Simulation summary

added carbon atom in amorphous Ta4N, in one cell, at the most stable site, with nearby atoms Ta 2.16, Ta 2.18, Ta 2.19, Ta 2.22, Ta 2.25, Ta 2.28 Å away by r2SCAN meta-GGA (remark: a most stable site has a host atom moved to another place, and a lower one may have been missed; a learned potential made the glass) → AIM charge of C -1.97 e, approximate V̄_C per atom 3.6 Å^3, maximum host-atom displacement d_max (found for nitrogen) 2.92 Å
LiNbO3 (R3c), LiNbO3-type structure, in hydrostatic tension by r2SCAN meta-GGA (remark: past the first instability in r2SCAN) → change in volume at 4% average linear strain 12.5 %